1. Ca3Ru (space group Pnma): DFT-r2SCAN electron occupation of the 4d subshell per ruthenium atom 8.4, Ru 4d-band center vs. E_F (occupied states) -0.92 eV
2. monoclinic Ba2BiTaO6: DFT-r2SCAN electron occupation of the 5d subshell per tantalum atom 2.4, normalized first moment of the occupied Ta 5d projected density of states about the VBM -4.35 eV, electron occupation of the 2p subshell per oxygen atom 5.1, normalized first moment of the occupied O 2p projected density of states about the VBM -2.93 eV
3. Fr3TlAs (space group Cmcm, orthorhombic): r2SCAN+rVV10 volume per atom 50.8 Å³/atom
4. C7H13N3 (space group P-1): r2SCAN+rVV10 energy above the hull (EAH) 132 meV atom⁻¹, energy of cohesion 4.41 eV per atom, mass per unit volume 1.33 g cm⁻³